Computed values

When the reaction O-H* + RuCp2 → O-Ru(C5H5)* + CpH (RuCp2 = bis(cyclopentadienyl)ruthenium) at a full inhibitor layer of trimethoxy(propyl)silane (bound by Si(nPr)(OMe)3 + H* → SiC5H13O2* + CH4O; 2.8 per nm²) on amorphous SiO2 with 4.1 OH per nm² (1.45 nm² cell, gas at 10 Pa) is calculated with transition-state theory on optB88-vdW//r²SCAN+rVV10 (remark: not checked against measurements; from a constrained structure, not a true saddle; one patch of a glass that a learned potential made; the slab has a lower form; with estimated vibrations), the log10 of the rate constant of the reaction from the adsorbed state in s⁻¹ (250 °C) is -41.1.
When the reaction Mo(CO)6 → Mo(CO)5* + CO at a full inhibitor layer of ethanol (bound by EtOH + OH* → C2H5O* + H2O; 5.4 per nm²), less one molecule per cell, on non-crystalline Al2O3 with 7.2 surface OH groups per square nanometer (1.11 nm² cell, gas at 10 Pa) is calculated with transition-state theory on ωB97M-V//r²SCAN+rVV10 (remark: not checked against measurements; an unconfirmed saddle; one patch of a glass that a learned potential made; the slab has a lower form; with estimated vibrations), the log10 of the rate constant of the reaction from the adsorbed state in s⁻¹ (250 °C) is -18.9.
We ran transition-state theory on HSE06-D3(BJ)//r²SCAN+rVV10 on the reaction F* + MoCl5 → Cl* + MoFCl4 on amorphous Si3N4 surface with 4.3 F atoms and 4.3 NH groups per nm² (1.16 nm² cell, gas at 10 Pa) (remark: r2SCAN+rVV10 missed its lab check on sticking probabilities; a lower path may exist; its edge-sharing tetrahedra may be unusually reactive; one patch of a glass that a learned potential made; the slab has a lower form; with estimated vibrations) and found that its log10 of the rate constant of the reaction from the adsorbed state in s⁻¹ (250 °C) is -1.3.